| Formula | System | Method | Remark | Domain wall (DW) width (shear type, Frenkel-Kontorova estimate) [nm] |
|---|---|---|---|---|
| bilayer of WSiGeN4 (N-Ge-N-W-N-Si-N from the bottom) on WSiGeN4 (N-Si-N-W-N-Ge-N from the bottom) sliding from AbBcBbA BcCaCcB to AbBcBbA CaAbAaC stacking | stacking order: bottom → top, anions: uppercase | optB86b-vdW | the same calculation in r2SCAN+rVV10 missed its lab check | 6.92 |
| P-stacked bilayer of GaSe-type InTe on the sliding path AbbA/BccB → AbbA/CaaC | stacking order: bottom → top, anions: uppercase | r2SCAN+rVV10 | this method missed its lab check | 3.59 |
| a bilayer of MoSSe (S-Mo-Se from the bottom) on MoSSe (Se-Mo-S from the bottom) sliding from AbA BcB to AbA CaC stacking | under a vertical pressure of 8 GPa, sites lettered from the bottom, anions in capitals | rev-vdW-DF2 | the same calculation in r2SCAN+rVV10 missed its lab check; sensitive to the choice of valence shells | 1.96 |
| a bilayer of MoSiGeN4 (N-Ge-N-Mo-N-Si-N from the bottom) on MoSiGeN4 (N-Si-N-Mo-N-Ge-N from the bottom) sliding from AbBcBbA BcCaCcB to AbBcBbA CaAbAaC stacking | sites lettered from the bottom, anions in capitals | rev-vdW-DF2 | the same calculation in r2SCAN+rVV10 missed its lab check | 7.00 |
| bilayer of H-MoSTe (S-Mo-Te from the bottom) on H-MoSTe (Te-Mo-S from the bottom) sliding from AbA BcB to AbA CaC stacking | stacking order: bottom → top, anions: uppercase | optB86b-vdW | the same calculation in r2SCAN+rVV10 missed its lab check; sensitive to the choice of valence shells | 3.65 |